{"compound": "clean (0001) surface of ruthenium", "system": "tetrakis(dimethylamido)hafnium adsorbed on a full inhibitor layer of benzenethiol (bound by PhSH → C6H5S* + ½ H2; 1.9 per nm²), 1.57 nm² cell", "method": "optB88-vdW//r2SCAN+rVV10", "remark": "not checked against measurements", "E_ads of the molecule (negative = bound) [eV]": -1.01}
{"compound": "clean (110) surface of tungsten", "system": "MoCl5 adsorbed on a full inhibitor layer of octylphosphonic acid (bound by OctPO3H2 → PC8H18O3* + ½ H2; 5.4 per nm²), less one molecule per cell,, 1.48 nm² cell", "method": "r2SCAN+rVV10", "remark": "not checked against measurements; includes a rearrangement of the surface; the adsorbed precursor is ionized, so this holds only at about one per cell; the reference layer relaxed to a lower form", "E_ads of the molecule (negative = bound) [eV]": -1.61}
{"compound": "bare Mo(110)", "system": "Si(NCO)4 adsorbed on a full inhibitor layer of aniline (bound by aniline → C6H6N* + ½ H2; 2.6 per nm²), less one molecule per cell,, 1.54 nm² cell", "method": "r2SCAN+rVV10", "remark": "not checked against measurements", "E_ads of the molecule (negative = bound) [eV]": -2.90}
{"compound": "clean (110) surface of copper", "system": "tricarbonyl(trimethylenemethane)ruthenium adsorbed on a full inhibitor layer of (dimethylamino)trimethylsilane (bound by SiMe3(NMe2) → SiC5H14N* + ½ H2; 1.9 per nm²), 1.08 nm² cell", "method": "rev-vdW-DF2//r2SCAN+rVV10", "remark": "not checked against measurements", "E_ads of the molecule (negative = bound) [eV]": -0.54}
{"compound": "methylated amorphous SiO2 (a model of SiOCH), with 2.8 Si-CH3 and 1.4 OH per nm², carrying the product of O-H* + CoCp(CO)2 → O-Co(CO)2* + CpH", "system": "H2 adsorbed, 1.45 nm² cell", "method": "HSE06-D3(BJ)//r2SCAN+rVV10", "remark": "not checked against measurements; a structure isn't fully relaxed; one patch of a glass that a learned potential made; the slab may have a lower form", "E_ads of the molecule (negative = bound) [eV]": -0.21}
{"compound": "disordered RuO2 on Ru(0001) with an OH density of 3.8 nm⁻² (ruthenium native-oxide model)", "system": "tetrakis(ethylmethylamido)hafnium adsorbed, 1.57 nm² cell", "method": "optB88-vdW//r2SCAN+rVV10", "remark": "not checked against measurements; a lower, reacted state exists; includes a change of the surface's moments; includes a rearrangement of the surface; its electronic state is in doubt; one patch of a glass that a learned potential made", "E_ads of the molecule (negative = bound) [eV]": -2.51}
{"compound": "amorphous Al2O3 surface with an OH density of 7.2 nm⁻²", "system": "MoO2Cl2 adsorbed on a full inhibitor layer of acetic acid (bound by AcOH + OH* → C2H3O2* + H2O; 5.4 per nm²), 1.11 nm² cell", "method": "HSE06-D3(BJ)//r2SCAN+rVV10", "remark": "not checked against measurements; one patch of a glass that a learned potential made; the reference layer relaxed to a lower form; the slab has a lower form", "E_ads of the molecule (negative = bound) [eV]": -0.96}
{"compound": "dimerized Si(100)-(2×1) surface saturated with one H atom per dimer atom", "system": "bis(cyclopentadienyl)nickel adsorbed, 1.18 nm² cell", "method": "rev-vdW-DF2//r2SCAN+rVV10", "remark": "not checked against measurements", "E_ads of the molecule (negative = bound) [eV]": -0.48}
{"compound": "bare TiN(100)", "system": "WOCl4 adsorbed on a full inhibitor layer of aniline (bound by aniline → C6H6N* + ½ H2; 4.5 per nm²), 1.78 nm² cell", "method": "r2SCAN+rVV10", "remark": "not checked against measurements; the adsorbed precursor is ionized, so this holds only at about one per cell", "E_ads of the molecule (negative = bound) [eV]": -0.97}
{"compound": "amorphous HfO2 with 6.7 OH per nm²", "system": "MoCl5 adsorbed on a full inhibitor layer of acetylacetone (enol) (bound by Hacac + OH* → C5H7O2* + H2O; 3.3 per nm²), 1.19 nm² cell", "method": "r2SCAN+rVV10", "remark": "not checked against measurements; an electron may have moved between the precursor and the surface; one patch of a glass that a learned potential made; the adsorbed precursor is ionized, so this holds only at about one per cell", "E_ads of the molecule (negative = bound) [eV]": -0.96}
{"compound": "clean (111) surface of platinum", "system": "tricarbonyl(trimethylenemethane)ruthenium adsorbed on a full inhibitor layer of 3-hexyne (bound by hexyne → C6H9* + ½ H2; 3.0 per nm²), 1.67 nm² cell", "method": "rev-vdW-DF2//r2SCAN+rVV10", "remark": "not checked against measurements", "E_ads of the molecule (negative = bound) [eV]": -0.54}
{"compound": "bare NiSi(010), in the setting Pnma, whose b is the shortest axis", "system": "(cyclopentadienyl)tris(dimethylamido)hafnium adsorbed, 1.13 nm² cell", "method": "RPBE//r2SCAN+rVV10", "remark": "not checked against measurements; the slab has a lower form", "E_ads of the molecule (negative = bound) [eV]": 0.88}
{"compound": "bare C54-TiSi2(001)", "system": "H2 adsorbed on a full inhibitor layer of ethanol (bound by EtOH → C2H5O* + H*; 5.1 per nm²), 1.57 nm² cell", "method": "r2SCAN+rVV10", "remark": "this method missed its lab check on layers' densities and losses; the reference surface relaxed to a lower form; the slab has a lower form", "E_ads of the molecule (negative = bound) [eV]": -0.04}
{"compound": "native oxide of molybdenum, modeled as amorphous MoO3 with 4.1 OH per nm²", "system": "tricarbonyl(trimethylenemethane)ruthenium adsorbed on a full inhibitor layer of pyridine (bound by pyridine → C5H4N* + H*; 2.0 per nm²), less one molecule per cell,, 1.46 nm² cell", "method": "optB88-vdW//r2SCAN+rVV10", "remark": "not checked against measurements; one patch of a glass that a learned potential made", "E_ads of the molecule (negative = bound) [eV]": -0.92}
{"compound": "wurtzite CoO(0001) with 5.7 bridging OH per nm² (a model of cobalt's native oxide), carrying the product of O-H* + RuCpEt(CO)2 → O-RuEt(CO)2* + CpH", "system": "H2 adsorbed, 1.40 nm² cell", "method": "r2SCAN+rVV10", "remark": "not checked against measurements", "E_ads of the molecule (negative = bound) [eV]": -0.12}
{"compound": "β-Si3N4(0001) with 6.0 OH and 6.0 NH per nm², carrying the product of O-H* + Ru(EtCp)(NC4H4) → O-Ru(EtCp)* + pyrrole", "system": "H2 adsorbed, 1.50 nm² cell", "method": "optB88-vdW//r2SCAN+rVV10", "remark": "not checked against measurements; the slab has a lower form", "E_ads of the molecule (negative = bound) [eV]": -0.52}
{"compound": "amorphous TiO2 surface with an OH density of 4.1 nm⁻²", "system": "tetrakis(dimethylamido)titanium adsorbed on a full inhibitor layer of acetylacetone (enol) (bound by Hacac + OH* → C5H7O2* + H2O; 2.0 per nm²), 1.46 nm² cell", "method": "HSE06-D3(BJ)//r2SCAN+rVV10", "remark": "not checked against measurements; one patch of a glass that a learned potential made", "E_ads of the molecule (negative = bound) [eV]": -1.20}
{"compound": "Cu2O(100) with 5.6 bridging OH/nm² (model of native copper oxide)", "system": "bis(acetylacetonato)dioxomolybdenum adsorbed, 1.43 nm² cell", "method": "rev-vdW-DF2//r2SCAN+rVV10", "remark": "not checked against measurements; crowded by its periodic images", "E_ads of the molecule (negative = bound) [eV]": -1.15}